DFT results

amorphous SiO2 with a surface Si-CH3 density of 4.1 nm⁻², etch step (*O)3Si(CH3) + HF(g) + NH3(g) → (*O)3SiF + CH4(g) + NH3(g) (HF replacing CH3, with NH3 as the proton's relay), reaction site: Si, initial bonds to O: 1.62, 1.64 and 1.67 Å, to C: 1.85 Å, bond broken: 1.85 Å, cell area: 1.45 nm² / HSE06-D3(BJ)//r2SCAN+rVV10 with a ωB97M-V cluster correction (remark: not checked against measurements; one patch of a glass that a learned potential made; one site of one small amorphous model) / co-adsorption energy of both molecules before reaction (negative if bound): -1.01 eV
β-Si3N4(0001) (NH2: 6.0 nm⁻², NH: 6.0 nm⁻²), band of the symmetric N-H stretch of weakly hydrogen-bonded NH2 bonded to Si (2 modes per cell) at the reacting site before the step N-H* + SiMe2(NMe2)2 → N-SiMe2(NMe2)* + HNMe2, cell covering 1.5 square nanometres / r2SCAN+rVV10 / mean length of the stretching bonds: 1.011 Å / Cartesian force constant between the bond's two atoms (along the bond): 41.8 eV/Å² / hydrogen-bond length from H to N: 2.24 Å
monoclinic HfO2 (P2_1/c), N–N complex (N_O–N_O), charge -1, spin 1/2, on the O site with 4 Hf at a mean 2.20 Å and the O site with 4 Hf at a mean 2.20 Å, about Ci symmetry, nucleus: O with 4 Hf at 2.14 to 2.26 Å, 2.78 Å from the atom with the most spin, mean of 2 alike / PBEsol on HSE06 geometries (remark: this charge is never the stable one; the sign means little, as η is near 1) / quadrupole coupling eQVzz/h of ¹⁷O: 0.65 MHz
clean Ge(100)-p(2×2) surface with asymmetric dimers, C atom (in C6H18HfN3; bonded to 3 H and N; one of 6 alike) of the adsorbed product of the step Hf(NMe2)4 → Hf(NMe2)3* + NMe2*, surface coverage 0.78 nm⁻² / HSE06 ΔSCF on r2SCAN+rVV10 geometries (remark: its lab check passed, but had no case like this; the product may have lower forms) / core-level C 1s binding energy (from the vacuum level of the adsorbate-free surface, calibrated to one measured line): 290.63 eV
amorphous Ga-Zn oxide (Ga:Zn = 1:1), O atom (neighbours Ga at 1.83 Å (which has 3 O), Ga at 1.90 Å (4 O), Zn at 2.14 Å (5 O); 2.95 Å from the defect) at an O vacancy (charge +1; the missing O was bonded to 2 Ga and 1 Zn; nearest metals Ga at 1.9 Å, Zn at 1.9 Å, Ga at 2.5 Å, Zn at 3.0 Å and Ga at 3.4 Å) / DFT (r2SCAN) (remark: a learned potential made the glass; this form is never the stable one in HSE06) / net s spin on the atom (in its PAW sphere): 0.004 electrons / net p spin on the atom (in its PAW sphere): 0.070 electrons
bare W(110), reaction MoCp2H2 → MoH(C5H5)2* + H* (MoCp2H2 = bis(cyclopentadienyl)dihydridomolybdenum) at a full inhibitor layer of acetylacetone (enol) (bound by Hacac → C5H7O2* + ½ H2; 2.7 per nm²), less one molecule per cell,, 1.48 nm² cell, gas at 10 Pa / transition-state theory on optB88-vdW//r2SCAN+rVV10 (remark: not checked against measurements; an unconfirmed saddle; with estimated vibrations) / log10 of the reverse rate constant in s⁻¹ (250 °C): 12.6 / log10 of the reaction probability per collision (250 °C): 0.0
atomic gold adsorbed on a freestanding monolayer of gray arsenic / rev-vdW-DF2 (remark: such values missed their lab check) / transition level above valence band (+1/0): 0.21 eV / transition level below conduction band (+1/0): 1.35 eV / transition level relative to the vacuum level (+1/0): -5.28 eV / transition level above valence band (0/-1): 1.20 eV / transition level below conduction band (0/-1): 0.36 eV / transition level relative to the vacuum level (0/-1): -4.29 eV
amorphous indium gallium zinc oxide with an atomic ratio of In:Ga:Zn = 1:1:2, O atom (bonded to 4 Zn; 2.56 Å from the defect) at an O vacancy holding one H (charge +1; as H on metal; the missing O was bonded to 1 In, 1 Ga and 2 Zn; nearest metals Zn at 1.6 Å, In at 2.0 Å, Ga at 2.5 Å, Zn at 3.1 Å and Zn at 3.3 Å) / DFT (r2SCAN) (remark: not checked against measurements; a learned potential made the glass; includes a lasting rearrangement of the glass; without the cell's charged background, about 0.2 eV higher per unit of positive charge; with the core hole its sign may differ) / initial-state O 1s binding-energy shift (relative to its element's mean in the defect-free film): 0.51 eV / initial-state O 1s binding-energy shift (relative to the same atom without the defect): 0.25 eV
amorphous SiO2 with an orthorhombic Hf0.5Zr0.5O2(100) overlayer, O atom (bonded to 2 Hf at 2.09 to 2.10 Å and 1 Zr at 2.21 Å; 0.3 Å from the defect's centre; 5.5 Å into the orthorhombic Hf0.5Zr0.5O2 from the interface) at an O vacancy (charge +2; 5.7 Å into the orthorhombic Hf0.5Zr0.5O2 from the interface) in a stack / r2SCAN ΔSCF on HSE06 geometries (remark: atoms' shifts narrowly missed their lab check; one small model of the interface; the alloy is an ordered stand-in; atoms move off their sites; the defect has rebonded away from its first site) / core-level O 1s binding-energy shift (relative to the mean line inside the orthorhombic Hf0.5Zr0.5O2 without the defect): 0.48 eV
amorphous Al2O3 with 7.2 OH per nm², MoO2Cl2 adsorbed on a full inhibitor layer of chlorotrimethylsilane (bound by SiMe3Cl + H* → SiC3H9* + HCl; 2.7 per nm²), less one molecule per cell,, 1.11 nm² cell / transition-state theory on r2SCAN+rVV10 (remark: not checked against measurements; one patch of a glass that a learned potential made; the slab has a lower form; with estimated vibrations) / Arrhenius activation energy of molecular desorption (400 °C): 1.17 eV / log10 of the prefactor of molecular desorption in s⁻¹ (400 °C): 17.8 / log10 of the rate constant of molecular desorption in s⁻¹ (250 °C): 6.6 / log10 of the rate constant of molecular desorption in s⁻¹ (400 °C): 9.1 / log10 of the rate constant of molecular desorption in s⁻¹ (550 °C): 10.7
thermal ALD of Al3Ti on Al-terminated Al3Ti(110) from Ti(N(CH3)2)3Cp, then Al(CH3CH(CH2)CH3)3, doses: 10 Pa for 2 s then 100 Pa for 10 s, with 5 s purges / a mean-field microkinetic model on rev-vdW-DF2 (worse than guessing on published processes) (remark: this model missed its lab check; the model has no sink for the precursor's carbon, so any that stays limits growth; the cycles deposit an excess of the co-reactant's metal, with solid AlN favoured; the co-reactant alone keeps depositing its own metal) / net Al growth per cycle (200 °C): 220 atoms/nm² / net Ti growth per cycle (200 °C): 0.00 atoms/nm² / net Al growth per cycle (300 °C): 8000 atoms/nm² / net Ti growth per cycle (300 °C): 0.00 atoms/nm² / net Al growth per cycle (400 °C): 59000 atoms/nm² / net Ti growth per cycle (400 °C): 0.0072 atoms/nm²
layered hexagonal (held flat) GaN with Lu on 41.7% of the cation sites, stress-free, one quasi-random Ga28Lu20N48 cell / DFT (r2SCAN) (remark: not checked against measurements) / energy relative to the wurtzite phase: 186.2 meV per formula unit